{"compound": "L12 Pt3Sn", "space_group": "Pm-3m", "system": "-1% biaxial strain in the (001) plane", "method": "r2SCAN+SOC", "electronic density of states near the Fermi level (within about 0.2 eV) [states/eV per atom]": 0.320, "average Fermi velocity [10⁵ m/s]": 2.683, "energy relative to the unstrained structure [meV per atom]": 2.523, "⟨σ∥⟩ (tension positive) [GPa]": -2.555}
{"compound": "In2Ga3As2Sb3", "space_group": "R3m, rhombohedral", "system": "-1% biaxial strain in the (10-10) plane", "method": "PET-OMAD-S (machine-learned potential)", "energy relative to the unstrained structure [meV per atom]": 1.726, "⟨σ∥⟩ (tension positive) [GPa]": -0.963}
{"compound": "RhCdIn", "space_group": "Imma, orthorhombic", "method": "r2SCAN meta-GGA", "ρ [g/cc]": 8.747, "mean nearest-neighbor separation [Å]": 2.734, "unit-cell edge length a [Å]": 6.002, "unit-cell parameter b [Å]": 6.470, "lattice parameter c [Å]": 6.457, "average bond length from In to its 4 closest atoms [Å]": 2.734}
{"compound": "K2Pb2S3", "space_group": "C2/m, monoclinic", "method": "r2SCAN+SOC", "E_f [eV/atom]": -0.88}
{"compound": "Y2Rh2Sb", "space_group": "Immm, orthorhombic", "method": "GGA-PBEsol", "lowest zone-centre optic mode frequency (negative when imaginary) [cm-1]": 85.25, "λep": 0.379, "mean free path of electrons at room temperature [nm]": 5.700}
{"compound": "NaLuO2", "space_group": "P63/mmc, hexagonal", "method": "DFT-LDA", "computed band gap Eg [eV]": 3.37}
{"compound": "PtTeS", "space_group": "P3m1, trigonal", "method": "r2SCAN+D3(BJ)", "electronic density of states near the Fermi level (within about 0.4 eV) [states/eV per atom]": 0.266, "highest Gamma-point phonon wavenumber of the calculated cell [cm-1]": 276.8}
{"compound": "VZn2", "space_group": "P6/mmm, hexagonal", "system": "on the lattice of VCu2", "method": "r2SCAN meta-GGA", "mean nearest-neighbor separation [Å]": 2.397, "average nearest-neighbor distance at the 11-coordinate Zn site [Å]": 2.551}